DFT (r2SCAN) run on Pd₃Ge [No. 140], Cu_Pd (13-fold site), 1 in 24 finished: lattice parameter along the a axis = 5.426 angstrom, c-axis lattice parameter = 8.041 angstrom, avg. dopant–NN distance (13 neighbors) = 2.776 angstrom, relative change in volume per atom = -0.589 %
PET-MAD-S 1.6 (machine-learned potential) run on La₅YIn₆ [No. 12], V_In (q = 0) (next to 6 In, 7 La and 1 Y), 24-atom cell, from the pure elements finished: E_form = 1.44 eV
DFT (r2SCAN) run on NbRh8 [I4/mmm], (001) surface, 7.6 Å film finished: work function Φ = 4.82 eV
hybrid DFT (HSE06) run on ZrTi₂C₃ [No. 139], (100) surface, 9.4 Å film (remark: doubtful: it includes the strain energy of another functional's geometry) finished: surface energy per unit area = 3.52 J m⁻²